Simulation summary

Crystal  Space group  Case  Method  Remark  Result
baddeleyite-type HfO₂  -  complex of a La-on-Hf substitution and a Nb-on-Hf substitution, charge -1, spin 1/2, about C1 symmetry, nucleus: O with 1 Nb at 2.04 Å and 2 Hf at 2.07 to 2.12 Å, 2.04 Å from the atom with the most spin  PBEsol on HSE06 geometries  the sign means little, as η is near 1  ¹⁷O quadrupole coupling constant 1.49 MHz
non-crystalline ZrSiO₄  -  reaction Si-O + NH3 → Si-NH2 + H-O of one molecule with one Si-O bond, single site picked for low TS energy, d(Si–O) = 1.67 Å, attacked Si coordination 4 O, leaving O coordination 1 Si + 2 Zr, angles to the bond at that O = 98°, 105°  r2SCAN+rVV10  barely checked against measurements; a learned potential made the glass; other bonds change too; probably about 0.2 eV too low, to judge by coupled cluster on molecules; the search is unsure in glasses with a metal; includes the molecule's move from another atom, where it may react more easily; a higher saddle may lie on the way  ETS − E(lowest state of the molecule beside the bond) 1.17 eV
amorphous La2Si2O7  -  one H2O molecule, at one cell's lowest site, centred 2.14 Å from the nearest atom of the undisturbed glass, closest contact H to O 1.52 Å, at rest  r2SCAN+rVV10  a learned potential made the glass; bonds of the glass change; for the intact gas, which may also react with the glass; a lower site may be missing  ω_harm of the guest (highest mode, fixed host) 3580 cm-1; 2nd highest harmonic normal-mode frequency of the gas species with the glass network fixed 2630 cm-1; 3rd highest guest harmonic frequency in the frozen-host approximation 1620 cm-1; 4th highest harmonic vibrational wavenumber of the guest in the rigid glass 980 cm-1; 5th highest harmonic vibrational wavenumber of the guest in the rigid glass 820 cm-1; 6th highest harmonic vibrational wavenumber of the guest in the rigid glass 590 cm-1
non-crystalline Ga-Zn oxide of metal composition Ga:Zn = 1:1  -  Zn atom (bonded to 4 O at 1.89 to 2.08 Å), quenched sample no. 3, free of defects  LAK on r2SCAN geometries  such values missed their lab check; a learned potential made the glass; the sign means little, as η is near 1  ⁶⁷Zn quadrupolar coupling constant C_Q 18.5 MHz
hydroxylated Al₂O₃(0001) of the α phase, with 5.1 terminal and 5.1 bridging OH groups per nm²  -  reaction O-H* + WF6 → O-WF5* + HF (first ligand exchange), 1.37 nm² surface cell  transition-state theory on r2SCAN+rVV10  this method missed its lab check on barriers; a lower path may exist  log10 of the rate constant (s⁻¹) for reaction from the adsorbed state at 400 °C 7.5
Si₂N₂O  Cmc2₁  Mn-on-Si substitution, charge 0, spin 3/2, about C1 symmetry, nucleus: Mn with 1 O at 1.77 Å and 3 N at 1.81 to 1.84 Å, part of the defect and with the most spin  DD-PBE0 on HSE06 geometries  transition-metal guests' couplings missed their lab check; the orbital term is left out, and may be large  ⁵⁵Mn isotropic hyperfine coupling constant -103 MHz; ⁵⁵Mn dipolar HFC constant (A∥ − A_iso)/2 -20.4 MHz
polar orthorhombic (Pca21) HfO₂ with Er on 6.25% of the cation sites and compensating vacancies on 1.56% of the O sites  -  Hf₃₀Er₂O₆₃ SQS supercell, one configuration, matched to the polar phase's (111) plane at +2% biaxial strain, own lowest-energy orientation  r2SCAN+rVV10  not checked against measurements  shortest edge length of the pseudo-cubic unit cell 5.076 Å; intermediate axis length of the pseudocubic unit cell 5.105 Å; pseudocubic long-axis length 5.286 Å
hexacoordinate site on the (011̄2) face of GaF₃  -  reaction Ga* + 3 F* + 3 H(Me2amd)(g) → Ga vacancy + Ga(Me2amd)3(g) + 3 HF(g) (Me2amd = N,N'-dimethylacetamidinate) at a top Ga atom (originally bonded to 6 F), surface unit cell of 2.01 nm²  ωB97M-V//r2SCAN+rVV10  r2SCAN+rVV10 missed its lab check on which materials etch  overall energy of reaction per atom etched 4.50 eV
2H-AlN  -  complex of a Ga-on-Al substitution and a Li-on-Al substitution, charge +1, spin 3/2, about Cs symmetry, nucleus: N with 3 Al at 1.87 Å and 1 Li at 2.01 Å, 3.28 Å from the atom with the most spin  r2SCAN on HSE06 geometries  -  CQ(¹⁴N) 1.61 MHz; Voronoi atomic spin population ρ 0.294 electrons
amorphous In-Ga oxide (In:Ga = 1:1)  -  In atom (bonded to 6 O; 3.60 Å from the defect) at an O vacancy (charge +2; the missing O was bonded to 2 In and 1 Ga; nearest metals In at 2.3 Å, In at 2.4 Å, Ga at 3.3 Å, In at 3.4 Å and In at 3.6 Å)  r2SCAN meta-GGA  such values missed their lab check, which had only other elements; a learned potential made the glass  ¹¹⁵In NMR quadrupolar coupling parameter C_Q 174 MHz; electric field gradient asymmetry parameter 0.88
anatase TiO₂(001) hydroxylated to 4.7 terminal OH groups/nm²  -  O atom (in HO2; bonded to O, and to Ti of the surface; accepting an H bond from O) of the adsorbed product of the step OH* + H2O2 → OOH* + H2O, θ = 0.78 nm⁻²  r2SCAN on r2SCAN+rVV10 geometries  the real surface's full reconstruction is left out; the product may have lower forms; less sure, as electrons probably drifted into a level that the hole pulls down  QTAIM charge of O in the presence of the core hole, including the hole's charge -0.26 e; extra electrons in the adsorbate's Bader volumes with the core hole relative to the ground state (overestimate of charge transfer) 0.44
amorphous indium gallium zinc oxide with an atomic ratio of In:Ga:Zn = 3:1:1  -  In atom (bonded to 5 O and 1 H; to 6 O without the defect; 2.00 Å from the defect) at interstitial H (charge -1; as H on metal; nearest metals In at 1.9 Å, In at 2.0 Å, Zn at 2.7 Å, Ga at 2.9 Å and In at 3.4 Å)  r2SCAN meta-GGA  not checked against measurements; a learned potential made the glass; usually not the lowest form at this charge; without the cell's charged background, about 0.2 eV higher per unit of positive charge; with the core hole its sign may differ  initial-state In 1s core-level binding energy shift relative to the In average in the defect-free film -0.07 eV; initial-state In 1s core-level shift (CLS) from the same atom's binding energy in the pristine structure 0.21 eV